formula & space group & system & method & remark & result \\
\hline
double perovskite TaScSr$_2$O$_6$ & #14 & nitrogen atom occupying an oxygen lattice site (NO), site 4e at 0.32 0.23 0.03 & r2SCAN with HSE06 band edges & further charges may be stable & zero-phonon transition energy for electron capture by the q = 0 defect 3.13 eV; relaxation energy for electron capture in charge state 0 1.28 eV; mean phonon energy ħω for electron capture at q = 0 54 meV; lower-bound Huang-Rhys factor for capture of an electron by the defect with charge 0 23.5; classical CC-diagram barrier to nonradiative electron trapping by a defect of charge 0 0.67 eV; emission peak energy for radiative electron capture in charge state 0 1.85 eV \\
Mg4TeSe2S & P-4m2 & Se vacancy & DD-RSH-CAM & - & trap level E$_t$ − E$_v$ (+2/0) 1.85 eV; trap depth E$_c$ − E$_t$ (+2/0) 1.79 eV; trap level E$_t$ − E$_v$ (0/−1) 3.45 eV; trap depth E$_c$ − E$_t$ (0/−1) 0.19 eV \\
SnCs$_2$Se$_2$S & #12 & - & r2SCAN+rVV10 & - & average volume per atom 38 Å³ per atom \\
CsCu2Br3 & Cmcm & (010) surface, ending in Cs over Br, from the bulk band edges & r2SCAN+rVV10 & - & conduction band minimum below the vacuum level 2.5 eV \\
A15 AuZr$_3$ & - & (110) surface, terminated by a half layer of Au, with Zr beneath & DFT-r2SCAN & - & vertical relaxation of surface gold (negative towards the centre of the slab) -0.33 Å \\
digallium triselenide & #109 & (101) surface, terminated by a half layer of Ga, with Se beneath, from the bulk band edges & DFT-HSE06 & - & conduction band minimum below the vacuum level 3.6 eV \\
CuLa$_4$LiO$_8$ & #65 & (131) surface, terminated by a half layer of O, with 2 La beneath, from the bulk band edges & DFT-r2SCAN & - & conduction band minimum below the vacuum level 4.4 eV \\
Ti$_3$Mg$_2$O$_8$ & #186 & antisite magnesium on the titanium sublattice (MgTi) & r2SCAN with HSE06 band edges & further charges may be stable & full width at half maximum of the emission band at 300 K for electron capture at charge -1 0.73 eV \\
Cd0.257Zn0.743Se & F-43m & random alloy & r2SCAN+rVV10 & - & ⟨d$_{NN}$(Cd–Se)⟩ 2.62 Å; ⟨d$_{NN}$(Zn–Se)⟩ 2.45 Å \\
Al$_{0.75}$Fe$_{0.25}$Pt$_3$ & #221 & random solid solution & DFT-r2SCAN & - & average volume per atom 15 Å³ per atom \\
CdCu$_2$GeTe$_2$Se$_2$ & #5 & (100) surface, terminated by a half layer of Cu, with TeSe beneath, from the bulk band edges & r2SCAN+rVV10 & - & valence band maximum below the vacuum level 4.7 eV \\
V$_2$Zr$_2$C$_3$ & #12 & (31$\bar{1}$) surface, V-terminated, with Zr$_2$C$_3$ beneath & DFT-r2SCAN & - & isotropic surface stress f (tensile positive) 2.2 N/m \\
MgNb2O6 & Pbcn & Nb on Mg's site & DFT-HSE06 & further charges may be stable & trap level E$_t$ − E$_v$ (0/−1) 4.49 eV; trap depth E$_c$ − E$_t$ (0/−1) 0.82 eV; trap level E$_t$ − E$_v$ (−1/−3) 4.52 eV; trap depth E$_c$ − E$_t$ (−1/−3) 0.79 eV \\
Ca$_2$P$_2$S$_6$ & #14 & (100) surface, S-terminated, with S and Ca beneath, from the bulk band edges & DFT-HSE06 & - & conduction band minimum below the vacuum level 2.5 eV \\
Ti$_3$MnCu$_2$S$_8$ & #166 & (0001) surface, terminated by a half layer of Mn, with Cu beneath & DFT-r2SCAN & - & vertical relaxation of surface manganese (negative towards the centre of the slab) -0.49 Å \\
MgCu$_2$O$_4$ & #88 & antisite magnesium on the copper sublattice (MgCu) & r2SCAN with HSE06 band edges & - & trap level E$_t$ − E$_v$ (+1/−1) 1.15 eV; trap depth E$_c$ − E$_t$ (+1/−1) 0.97 eV \\
Er2HfS5 & Pnma & Hf vacancy & r2SCAN with HSE06 band edges & further charges may be stable & number of singly occupied orbitals in the +2 charge state 0.00; number of singly occupied orbitals in the +1 charge state 1; number of singly occupied orbitals in the 0 charge state 0.00; number of singly occupied orbitals in the -2 charge state 0.00; number of singly occupied orbitals in the -4 charge state 0.00 \\
ZrO2 & Pca21 & Mg on Zr's site, in the growth that favours it most & r2SCAN with HSE06 band edges & further charges may be stable & E$_{form}$ at the VBM (q = 0) 3.02 eV; E$_{form}$ at the VBM (q = -1) 4.46 eV; E$_{form}$ at the VBM (q = -2) 5.59 eV \\
olivine-type Mg$_2$SiS$_4$ & #62 & aluminum atom occupying a silicon lattice site (AlSi) & r2SCAN with HSE06 band edges & further charges may be stable & zero-phonon transition energy for electron capture by the q = 0 defect 3.34 eV; relaxation energy for electron capture in charge state 0 0.72 eV; mean phonon energy ħω for electron capture at q = 0 36 meV; lower-bound Huang-Rhys factor for capture of an electron by the defect with charge 0 20.0; classical CC-diagram barrier to nonradiative electron trapping by a defect of charge 0 2.39 eV; emission peak energy for radiative electron capture in charge state 0 2.62 eV \\
Sr$_3$Si$_2$As$_4$ & #15 & sulfur atom occupying an arsenic lattice site (SAs), site 8f at 0.24 0.43 0.25 & r2SCAN+rVV10 with HSE06 band edges & - & trap level E$_t$ − E$_v$ (+1/0) 1.47 eV; trap depth E$_c$ − E$_t$ (+1/0) 0.03 eV \\
LiTaO3 & R3c & Pt migration by the interstitial mechanism, rhombohedral, charge 0 & DFT-r2SCAN & - & migration barrier along [2 1 1] 0.76 eV; E$_m$ (3D, upper bound) 0.80 eV \\
Zr$_3$Te & #82 & - & DFT-r2SCAN & - & Fermi-level density of states g(E$_F$) in the presence of SOC 0.70 per eV per atom \\
Pt$_3$V & #221 & (100) surface, terminated by a half layer of Pt, with VPt beneath & DFT-r2SCAN & - & surface formation energy 2.4 J m-2 \\
Ca0.25Sr0.75SiO3 & P-1 & random alloy & DFT-r2SCAN & - & E$_f$ -3.3 eV per atom \\
Li5NbO5 & C2/m & (110) surface, ending in half a plane of O over 2 Li, from the bulk band edges & DFT-HSE06 & - & valence band maximum below the vacuum level 6.6 eV \\
ScBiSr$_2$O$_6$ & #14 & lithium atom occupying a strontium lattice site (LiSr) & DD-RSH-CAM & further charges may be stable & trap level E$_t$ − E$_v$ (+2/+1) 1.66 eV; trap depth E$_c$ − E$_t$ (+2/+1) 3.35 eV; trap level E$_t$ − E$_v$ (+1/−1) 1.87 eV; trap depth E$_c$ − E$_t$ (+1/−1) 3.14 eV \\
ZnCuSr$_2$O$_2$Se$_2$ & #156 & (10$\bar{1}$1) surface, Zn-terminated, with Se beneath & DFT-r2SCAN & - & WF 5.1 eV \\
Zn2SnSe4 & I-4 & Sb on Sn's site & r2SCAN+rVV10 with HSE06 band edges & - & zero-phonon line energy E$_{ZPL}$ for capture of a hole by the defect with charge 0 1.01 eV; lattice relaxation energy for hole capture by the 0 charge state 0.31 eV; mean phonon energy ħω for hole capture at q = 0 20 meV; lower-bound Huang-Rhys factor for capture of a hole by the defect with charge 0 15.3; classical activation energy for non-radiative capture of a hole by the defect with charge 0 0.40 eV; PL peak position for radiative hole capture by the 0 charge state 0.70 eV \\
SiO2 & P3221 & Al migration by the interstitial mechanism, α-quartz, charge +1 & DFT-HSE06 & - & migration barrier along [0 0 1] 1.19 eV \\
ScBiTe$_3$ & #160 & antisite tellurium on the bismuth sublattice (TeBi), in the growth that favours it most & r2SCAN+rVV10 with HSE06 band edges & further charges may be stable & midgap formation energy 0.68 eV \\
ZnCd$_7$Te$_8$ & #216 & (110) surface, Te-terminated, with a half layer of Cd$_4$Te$_2$ and Cd$_3$ZnTe$_4$ beneath & r2SCAN+rVV10 & - & vertical relaxation of surface tellurium (negative towards the centre of the slab) -0.01 Å \\
GdSc$_{0.625}$Ga$_{0.375}$O$_3$ & #62 & random solid solution & DFT-r2SCAN & - & ⟨d$_{NN}$(Ga–O)⟩ 2.01 Å; ⟨d$_{NN}$(Sc–O)⟩ 2.09 Å \\